Calculated properties

CuLi4NBrCl in Imm2, +0.5% (010) biaxial strain / r2SCAN+D4 / mean clamped-ion dielectric constant: 4.032 / long-wavelength refractive index n_∞ averaged over polarisation directions: 2.008